Simulation summary

Ge3Si4 [R-3m] by DFT-HSE06 => average DOS within approximately ±0.2 eV of the Fermi level 0.297 states/eV per atom
Zr3SSe2Te3 [P3m1], on the lattice of Pt3SSe2Te3 by DFT-HSE06 => average DOS within approximately ±0.2 eV of the Fermi level 0.159 states/eV per atom
NiV7 [I4/mmm] by DFT-r2SCAN => average DOS within approximately ±0.2 eV of the Fermi level 0.925 states/eV per atom
FeNi [P42/mmc], started as P42/mmc by DFT (LDA) => average DOS within approximately ±0.2 eV of the Fermi level 0.867 states/eV per atom, spin polarisation in the vicinity of the Fermi level -42.08 %, maximum local spin moment 2.550 μ_B [experiment: Fe0.5Ni0.5 (alloy, Fm-3m): ordered moment 2.6 μB (for Fe, neutron diffraction and magnetometry)]